Computed values

When polar orthorhombic (Pca21) Hf0.5Zr0.5O2 with Be on 3.12% of the cation sites and compensating vacancies on 1.56% of the O sites (lattice-matched to the polar phase's (001) plane under -2% biaxial strain, own minimum-energy orientation, cation disorder from a single Zr16Hf15BeO63 SQS) is calculated with r2SCAN+rVV10, the effective coordination number of Be is 3.0, the mean bond length of Be is 1.562 Å, the effective coordination number of Hf is 6.7, the mean bond length of Hf is 2.124 Å, the effective coordination number of Zr is 6.6 and the mean bond length of Zr is 2.139 Å.